DFT results

| formula | symmetry | case | method | magnetic moment of Re (at the transition state) [μB] | relaxation volume (at the transition state) [Å³] | shortest Re-Si distance (at the transition state) [Å] | shortest Re-Mo distance (at the transition state) [Å] |
|---|---|---|---|---|---|---|---|
| MoSi2 | I4/mmm | Re migration by the interstitial mechanism | DFT-r2SCAN | 0 | 31.6 | 2.16 | 2.37 |